Simulation summary

Compound; Space group; System; Functional; Remark; Result
molybdenum; Im-3m, #229; cleavage fracture on a (100) plane decorated with Li_Mo substitutional defects, Li areal density 2.52 nm⁻², i.e. 1 per 4 in-plane primitive cells, uncharged cell, interlayer spacing 1.58 Å at the cut; r²SCAN; r2SCAN probably overstates the clean faces' magnetism; "maximum atomic moment m_max at a rigid cleavage opening of 2.2 Å 1.00 μB; largest local moment μ_max in the unrelaxed, widely separated halves 1.14 μB"
iron; Im-3m, #229; cleavage fracture on a (100) plane decorated with P_Fe substitutional defects, P areal density 3.22 nm⁻², i.e. 1 per 4 in-plane primitive cells, uncharged cell, interlayer spacing 1.39 Å at the cut; GGA-PBEsol; -; "maximum atomic moment m_max at a rigid cleavage opening of 0.25 Å 2.45 μB; maximum atomic moment m_max at a rigid cleavage opening of 0.45 Å 2.56 μB; maximum atomic moment m_max at a rigid cleavage opening of 0.6 Å 2.61 μB; maximum atomic moment m_max at a rigid cleavage opening of 0.65 Å 2.62 μB; maximum atomic moment m_max at a rigid cleavage opening of 0.9 Å 2.65 μB; maximum atomic moment m_max at a rigid cleavage opening of 1.4 Å 2.79 μB"
zirconium nitride; Fm-3m, #225; brittle cleavage parallel to the (111) crystallographic plane, cleaved between atomic layers 1.32 Å apart, one surface N-terminated and the other Zr-terminated; r²SCAN; r2SCAN probably overstates the clean faces' magnetism; "maximum atomic moment m_max at a rigid cleavage opening of 1.9 Å 0.25 μB; maximum atomic moment m_max at a rigid cleavage opening of 2.6 Å 0.38 μB; maximum atomic moment m_max at a rigid cleavage opening of 3.6 Å 0.35 μB; largest local moment μ_max in the unrelaxed, widely separated halves 0.36 μB"
cobalt; P63/mmc, #194; decohesion at a (0001) layer of interstitial helium atoms, He areal density 4.78 nm⁻², i.e. 1 per 4 in-plane primitive cells, uncharged cell, interlayer spacing 1.98 Å at the cut; GGA-PBEsol; -; "maximum atomic moment m_max at a rigid cleavage opening of 0.25 Å 1.76 μB; maximum atomic moment m_max at a rigid cleavage opening of 0.45 Å 1.80 μB; maximum atomic moment m_max at a rigid cleavage opening of 0.52 Å 1.81 μB; maximum atomic moment m_max at a rigid cleavage opening of 0.65 Å 1.82 μB; maximum atomic moment m_max at a rigid cleavage opening of 0.9 Å 1.84 μB; maximum atomic moment m_max at a rigid cleavage opening of 1.4 Å 1.84 μB"
rhodium metal; Fm-3m, #225; cleavage fracture on a (111) plane decorated with Mn_Rh substitutional defects, Mn areal density 4.0 nm⁻², i.e. 1 per 4 in-plane primitive cells, uncharged cell, interlayer spacing 2.19 Å at the cut; r²SCAN; r2SCAN probably overstates the clean faces' magnetism; largest local moment μ_max in the unrelaxed, widely separated halves 3.91 μB
cobalt monosilicide; P213, #198; free-standing (100) slab, 1.1 nm thick,, 20 atomic planes, top and bottom both Co/Si-terminated, each 0.87 Å from the next Co/Si layer inward as cut, ordered overlayer of 5.2 Cl adatoms per nm² on the upper surface; r²SCAN; "magnetic here, unlike the bulk, perhaps spuriously; functionals differ widely on its moments"; "maximum atomic magnetic moment 0.88 μB; min. on-site moment μ_min (negative if antiparallel to μ_max) -0.53 μB; Σμ_i over all atoms in the 21-atom cell 0.00 μB"
triniobium aluminide; Pm-3n, #223; suspended 0.59 nm diameter [100]-oriented nanowire, Al2Nb6 per period, 8 atoms in total; PBEsol on rescaled r2SCAN geometries; functionals differ widely on its moments; "maximum atomic magnetic moment 0.06 μB; min. on-site moment μ_min (negative if antiparallel to μ_max) 0.00 μB; Σμ_i over all atoms in the 8-atom cell 0.14 μB"